Calculated properties

Within r2SCAN+D3(BJ), ordered Nb3Se0.5S1.5 (Amm2) is found to have a volumetric mass density of 6.854 g/cm³, a mean nearest-neighbor separation of 2.569 angstrom, a cell parameter a of 4.727 angstrom, a unit-cell parameter b of 4.727 angstrom, a c lattice constant of 15.89 angstrom and an avg. distance from Se to its 5 NNs of 2.691 angstrom. Gd substituting for In in zinc-blende InSb (F-43m) (1 in 16) was studied in SevenNet-l3i5 (machine-learned potential), where its ΔE_sub equals -0.41 eV. Within hybrid DFT (HSE06), a neutral Pd interstitial in Zr2Pt3PdSi4 (P-4m2) (40-atom cell, from the pure elements) (remark: doubtful: it includes the strain energy of another functional's geometry) is found to have an E_f of 1.98 eV. Ag substituting for In in Ca2Zn3In (Cm) (1 in 4) was studied in DFT (r2SCAN), where its ΔE_sub equals 0.56 eV. The (100) surface of Ga2In3As2Sb3 (I-4m2) (film thickness 8.7 Å) was studied in HISS, where its calculated electronic band gap equals 1.09 eV. SnPb2STe2 (P3m1) was studied in MS1 (remark: doubtful: it includes the strain energy of another functional's geometry), where its formation energy from the elements equals -0.34 eV per atom. CoHf2N2 (I4/mmm) was studied in rMS-RPBEl (remark: doubtful: it includes the strain energy of another functional's geometry), where its formation energy from the elements equals -1.33 eV per atom. The (100) surface of ordered Cd0.8Hg0.2S (Imm2) (film thickness 8.3 Å) was studied in DFT (PBEsol), where its electron affinity (EA) equals 4.49 eV.